Simulation summary

At the HSEsol level, D022 VAl3 in I4/mmm, tetragonal (ε_biax = +1% in the (110) plane) shows a mean density of states in a window of roughly ±0.2 eV centred on EF of 0.124 states/eV per atom.
According to SevenNet-l3i5+D3(BJ) (machine-learned potential), InAl5NAs5 in Pmm2, orthorhombic has a lowest Γ-point phonon frequency excluding acoustic modes (imaginary reported as negative) of 51.02 cm⁻¹.
According to SevenNet-l3i5 (machine-learned potential), HfZr2Pt4As4 in Pm, monoclinic has a bulk modulus K of 115 GPa.
At the PBEsol+DMFT level, Fe9Co2Pt in P4/mmm, tetragonal shows a largest local d moment surviving at long times in the paramagnet of 2.166 μB and a largest instantaneous d-shell moment m_inst of 2.539 μB.
At the PET-OMAD-S (machine-learned potential) level, Sc5SiTe4 in I4/m (+4.5% biaxial strain in the (001) plane) shows a strain energy Es of 42.96 meV per atom and a mean in-plane stress σ∥ (positive = tensile) of 5.541 GPa.
At the SOGGA level, HfTi3C3Si in R3m (+0.5% uniaxial strain along [0001]) shows a mean density of states in a window of roughly ±0.2 eV centred on EF of 0.299 states/eV per atom.
At the DFT-LDA level, InSnBi in Fddd, orthorhombic (remark: doubtful: it includes the strain energy of another functional's geometry) shows a formation energy from the elements of 0.07 eV/atom.
At the rVV10 level, GeCl3F3Si in C2/m, monoclinic (at 4 GPa) shows a me* of 0.74 m₀.